interstitial O in amorphous In-Zn oxide (In:Zn = 5:1), at a site where it rests at charge 0 as a peroxide ion, with O bonded to In at 2.31 Å, In at 2.36 Å, In at 2.42 Å, and O bonded to Zn at 2.06 Å, In at 2.20 Å, In at 2.39 Å
functional: HSE06 (relaxed in HSE06)
remark: a learned potential made the glass; not checked against measurements, and a related check on crystals missed; the RPA puts such levels lower in energy; one site in one model
transition level ε(0/2-) measured down from the CBM: 0.35 eV